- B substituting for the Si of a Si dangling bond back-bonded to two N and one O, near the Si₂N₂O/Si(001) interface, 3.4 Å into the amorphous Si2N2O from interface 2: HSE06 (remark: one site in one model; not checked against measurements) passivation reaction energy (negative if exothermic) exchanging atoms with α-rhombohedral B and Si (Fermi level at mid-gap of Si) -0.30 eV